Simulation summary

Pb2HfTiO6 (P4/mmm) by PBE -> hole mass (harmonic mean over directions) 0.434 m_e
PbSnOF2 (Pmmn) by PBEsol -> hole mass (harmonic mean over directions) 1.981 m_e
Pb3ZrHf2O9 (P4mm) by optB88-vdW -> hole mass (harmonic mean over directions) 0.596 m_e
silicon diselenide (SiSe2) (P6_222) by r2SCAN -> hole mass (harmonic mean over directions) 0.859 m_e